First-principles data

According to DD-PBE0 on HSE06 geometries, the Sr-Cu pair (Sr_Hf–Cu_i) in baddeleyite-type HfO2 (charge +2, spin 1/2, about C1 symmetry, nucleus: Cu with 4 O at 1.81 to 1.83 Å and 2 Hf at 2.58 to 2.59 Å, part of the defect, 3.7 Å from the atom with the most spin) (remark: transition-metal guests' couplings missed their lab check) has an A_iso(⁶³Cu) of -0.51 MHz and an axial hyperfine parameter b of copper-63 (A∥ = a_iso + 2b) of -0.28 MHz.
According to DD-PBE0 on HSE06 geometries, Ga on Al's site next to interstitial Cu in α-Al2O3 (space group R-3c) (charge +3, spin 1, about C1 symmetry, nucleus: Cu with 6 O at 1.90 to 1.92 Å and 1 Al at 2.28 Å, part of the defect and with the most spin) (remark: transition-metal guests' couplings missed their lab check; much of the isotropic part may be the PAW potential's error; the orbital term is left out, and may be large) has an A_iso(⁶³Cu) of -322 MHz.